Co3Ni4Pt (P-6m2, No. 187)
functional: r2SCAN meta-GGA
largest site-resolved magnetic moment: 2.06 Bohr magnetons
saturation magnetization: 1.19 T
absolute spin polarisation at the Fermi level: 68 %
min(E_non-FM) − EFM: 97 meV per magnetic atom